| Formula | Symmetry | Method | G_H [GPa] | Young's modulus E in the Hill approximation [GPa] | C11 [GPa] | C12 [GPa] | C13 [GPa] | C33 [GPa] |
|---|---|---|---|---|---|---|---|---|
| MgYNO | P4/mmm | PET-OMAD-S (machine-learned potential) | 110.7 | 267.8 | 282.7 | 66.85 | 87.99 | 342.9 |